Q: What does HSE06-D3(BJ)//r²SCAN+rVV10 give for tris(tert-butoxy)(hydroxy)silane adsorbed on amorphous SiO2 surface bearing 4.1 OH groups per nm² (lateral cell area: 1.45 nm²) (remark: not checked against measurements; one patch of a glass that a learned potential made; the slab has a lower form)?
A: The non-dissociative adsorption energy (negative if bound) is -1.63 eV.